Computed values

Formula  Case  Theory  Remark  Result
C₂H₆ adsorbate on the (0001) surface of α-quartz SiO₂ with a geminal silanol coverage of 9.7 per nm²  molecularly adsorbed at 0.70 per nm²  ωB97M-V//r²SCAN+rVV10  the same calculation in r2SCAN+rVV10 missed its lab check  electronic adsorption energy ΔE_ads, exothermic negative -0.23 eV
thiophene adsorbed on bare NiSi(010), in the setting Pnma, whose b is the shortest axis  molecularly adsorbed at 0.89 per nm²  vdW-DF2  not checked against measurements; the thin slab distorts; the surface is metastable, as it has a lower form  electronic adsorption energy ΔE_ads, exothermic negative -0.66 eV
C₂H₄ on a chlorinated rutile TiO₂(110) slab with 2.6 terminal and 2.6 bridging Cl per square nanometre  molecularly adsorbed at 0.87 per nm²  RPBE-D3//r²SCAN+rVV10  not checked against measurements; depends on the slab's thickness  electronic adsorption energy ΔE_ads, exothermic negative -0.51 eV
TaF₅ adsorbate on non-crystalline HfO₂ with an areal density of 6.7 OH groups per nm²  molecularly adsorbed at 0.84 per nm²  HSE06-D3//r²SCAN+rVV10  not checked against measurements; one small patch, and a learned potential made the glass; counts from the monomer, though the vapour can be largely dimers  electronic adsorption energy ΔE_ads, exothermic negative -2.36 eV
H2 adsorbed on Al-terminated θ-CuAl2(001) precovered with 15.7 Al per nm²  1.46 nm² cell  RPBE//rev-vdW-DF2  the same calculation in rev-vdW-DF2 missed its lab check on clean surfaces; a stray imaginary mode, so a lower structure may lie near  adsorbate binding energy (negative = attractive) 0.01 eV; adsorption energy penalty vs. the clean surface (positive = weaker binding) 0.00 eV
benzene adsorbed on Si0.5Ge0.5(100)-(2×1), with one H on each dimer atom  coverage 0.82 per nm², intact  r²SCAN+rVV10  not checked against measurements; one random arrangement of the alloy  electronic adsorption energy ΔE_ads, exothermic negative -0.28 eV
SiCl₄ on a-Si₃N₄ with 4.3 F and 4.3 NH per nm²  molecularly adsorbed at 0.86 per nm²  ωB97M-V//r²SCAN+rVV10  not checked against measurements; one small patch, and a learned potential made the glass; the surface is metastable, as it has a lower form  electronic adsorption energy ΔE_ads, exothermic negative -0.54 eV
CF₃ on clean Cu(111)  molecularly adsorbed at 1.14 per nm²  r²SCAN+rVV10  this method missed its lab check  electronic adsorption energy ΔE_ads, exothermic negative -1.66 eV
TiI₄ adsorbed on hydroxylated α-Al₂O₃(0001) with 15.3 × 10¹⁴ bridging OH per cm²  molecularly adsorbed at 0.73 per nm²  rev-vdW-DF2//r²SCAN+rVV10  not checked against measurements  electronic adsorption energy ΔE_ads, exothermic negative -1.43 eV
BCl₃ on the 2×1 reconstructed Si(100) surface terminated by one Cl per dimer atom  molecularly adsorbed at 0.85 per nm²  RPA+rSE@PBEsol//r²SCAN+rVV10  not checked against measurements  electronic adsorption energy ΔE_ads, exothermic negative -0.24 eV
HCHO/NbSi₂(10-12) (Si-terminated)  -  optB88-vdW//rev-vdW-DF2  the same calculation in rev-vdW-DF2 missed its lab check; the surface itself rearranges  adsorbate binding energy (negative = attractive) -1.98 eV; formation energy referenced to gas-phase CH₄, H₂O and H₂ 0.28 eV
CH₂CHCHCH₂ on Rh(111)  -  r²SCAN+rVV10//rev-vdW-DF2  the same calculation in rev-vdW-DF2 missed its lab check; the slab's lower magnetic state isn't used  adsorbate binding energy (negative = attractive) -2.73 eV; ΔEf [CH₄(g)/H₂(g) reference] 2.62 eV
I adatom on Si-terminated tetragonal MoSi₂(112) at an initial O coverage of 12.1 nm⁻²  surface cell area 1.24 nm²  rev-vdW-DF2  this method missed its lab check on clean surfaces; the surface itself rearranges; the layer has a lower arrangement that the search missed; may include a further rebuilding of the surface  adsorbate binding energy (negative = attractive) -2.23 eV; adsorption energy penalty vs. the clean surface (positive = weaker binding) 0.49 eV
Br* on Mo(110)  -  optB88-vdW//rev-vdW-DF2  the same calculation in rev-vdW-DF2 missed its lab check  adsorbate binding energy (negative = attractive) -4.02 eV; ΔEf [HBr(g)/H₂(g) reference] -2.39 eV
Si₂H₆ adsorbate on the clean (110) face of rutile-structured SnO₂  molecularly adsorbed at 0.78 per nm²  ωB97M-V//r²SCAN+rVV10  not checked against measurements; depends on the slab's thickness; at best metastable, as a reacted form is lower in r2SCAN+rVV10  electronic adsorption energy ΔE_ads, exothermic negative -1.01 eV
atomic Cl adsorbed on Si-terminated C54-TiSi2(111)  -  rev-vdW-DF2  this method missed its lab check  adsorbate binding energy (negative = attractive) -3.30 eV; ΔEf [HCl(g)/H₂(g) reference] -1.02 eV
H₂O on pristine cubic (bixbyite) Y₂O₃(111)  molecularly adsorbed at 0.52 per nm²  rev-vdW-DF2//r²SCAN+rVV10  at best metastable, as a reacted form is lower in r2SCAN+rVV10  electronic adsorption energy ΔE_ads, exothermic negative -0.93 eV
SiH3N(C(CH3)(NCH3))(CH3) adsorbed on Sc/Si-terminated ScSi(010) (axes c < a < b)  -  RPBE//rev-vdW-DF2  the same calculation in rev-vdW-DF2 missed its lab check  adsorbate binding energy (negative = attractive) -0.88 eV; formation energy relative to CH₄(g), NH₃(g), SiH₄(g) and H₂(g) 4.39 eV
CoCp(CO)2 adsorbed on bare Ti(0001)  molecularly adsorbed at 0.84 per nm²  vdW-DF2  the same calculation in r2SCAN+rVV10 missed its lab check; partly dissociated, with a bond stretched by over 18%  electronic adsorption energy ΔE_ads, exothermic negative -5.56 eV
NH₂ adsorbed on a free-standing hexagonal BN monolayer  molecularly adsorbed at 0.74 per nm²  RPBE-D3//r²SCAN+rVV10  not checked against measurements  electronic adsorption energy ΔE_ads, exothermic negative -0.15 eV
HNMe2 adsorbed on fluorinated bixbyite In2O3(111), with 3.4 bridging F per nm²  molecularly adsorbed at 0.56 per nm²  rev-vdW-DF2//r²SCAN+rVV10  not checked against measurements  electronic adsorption energy ΔE_ads, exothermic negative -1.40 eV
atomic fluorine adsorbed on ruthenium (0001) with fluorine preadsorbed at 9.8 atoms/nm²  surface cell area 1.02 nm²  rev-vdW-DF2  this method missed its lab check on clean surfaces  adsorbate binding energy (negative = attractive) -3.74 eV; adsorption energy penalty vs. the clean surface (positive = weaker binding) 0.54 eV
Ti(OMe)4 adsorbed on TiN(111), with a full layer of NH in the places of the next N  coverage 1.08 per nm², intact  rev-vdW-DF2  not checked against measurements; an idealized termination; counts from the monomer, though the vapour can be largely dimers  electronic adsorption energy ΔE_ads, exothermic negative -0.60 eV
NH₃ on the bare NiO(100) surface  molecularly adsorbed at 0.73 per nm²  HSE06-D3//r²SCAN+rVV10  not checked against measurements; no Hubbard U  electronic adsorption energy ΔE_ads, exothermic negative -0.90 eV